Calculated properties

W replacing Ta (WTa) in IrTaSi [No. 62] (1/8 substitution) was studied in hybrid DFT (HSE06), where its density of states within about 0.4 eV of the Fermi level equals 0.218 states/eV per atom.